Computed values

According to r²SCAN, AlGaCo2 [P4/mmm, #123] has an electronic density of states at the Fermi level N(E_F) of 0.21 per eV per atom.
According to r²SCAN shifted to the HSE06 gap, Nb2Bi4O11 [P-1, #2] has a RI (long-wavelength limit) of 2.36, an electronic dielectric constant of 5.56, an index of refraction at 589 nm of 2.46, a birefringence in the long-wavelength limit of 0.051, a birefringence Δn at 589 nm of 0.057 and a V-number of 19.
At the r²SCAN+rVV10 level, V2BaK4S8 [Ibam, #72] shows a magnitude of C_Q(V) of 1.48 MHz and a highest nuclear quadrupole resonance frequency of vanadium of 0.286 MHz.
At the r²SCAN level, Ca4Ag3Au [P4/mmm] shows a ⟨ε_2^inter⟩ (800–2500 nm) of 4.1.